Computed values

Crystal; Space group; System; Functional; Remark; Result
rhombohedral HfGe2N4; R-3m; wavelength: 355, thickness: 2000, diameter: 50, bias: 3, gap: HSE06, bands: semilocal; AMSET (on r²SCAN's bands); -; "electron drift mobility in the photodiode 293.6 cm² V⁻¹ s⁻¹; mobility μp of holes in the photodiode material 50.5 cm² V⁻¹ s⁻¹"
tetragonal Ga2HgSiAs4; I-42m; wavelength: 940, thickness: 600, diameter: 5, bias: 1.2, gap: HSE06, bands: hse06; AMSET (on HSE06's bands); -; "electron drift mobility in the photodiode 4110.6 cm² V⁻¹ s⁻¹; mobility μp of holes in the photodiode material 250.8 cm² V⁻¹ s⁻¹"
cubic Tm2O3; -; wavelength: 213, thickness: 1200, diameter: 40, bias: 3, gap: HSE06, bands: semilocal, hole mobility: 3.5; AMSET (on r²SCAN's bands); with an input set by hand; electron drift mobility in the photodiode 112.2 cm² V⁻¹ s⁻¹
monoclinic As2TeO8; P21/c; -; AMSET (on r²SCAN's bands); -; "electron drift mobility in the photodiode 74.6 cm² V⁻¹ s⁻¹; mobility μp of holes in the photodiode material 4.5 cm² V⁻¹ s⁻¹"
Hf3ON3Cl; R-3m; wavelength: 248, thickness: 2000, diameter: 50, bias: 3, gap: HSE06, bands: semilocal; AMSET (on r²SCAN's bands); -; "electron drift mobility in the photodiode 44.1 cm² V⁻¹ s⁻¹; mobility μp of holes in the photodiode material 30.5 cm² V⁻¹ s⁻¹"
LuYGaSbO7; P4122; -; AMSET (on r²SCAN's bands); -; "electron drift mobility in the photodiode 70.5 cm² V⁻¹ s⁻¹; mobility μp of holes in the photodiode material 8.7 cm² V⁻¹ s⁻¹"
cristobalite-like GeSe2; I-42d; -; AMSET (on r²SCAN's bands); -; "electron drift mobility in the photodiode 31.0 cm² V⁻¹ s⁻¹; mobility μp of holes in the photodiode material 30.7 cm² V⁻¹ s⁻¹"
monoclinic Cd2Ge2AsP3; C2; wavelength: 670, thickness: 2000, diameter: 20, bias: 3, gap: HSE06, bands: semilocal, shift: 0.24; AMSET (on r²SCAN's bands); with an input set by hand; "electron drift mobility in the photodiode 3157.8 cm² V⁻¹ s⁻¹; mobility μp of holes in the photodiode material 474.7 cm² V⁻¹ s⁻¹"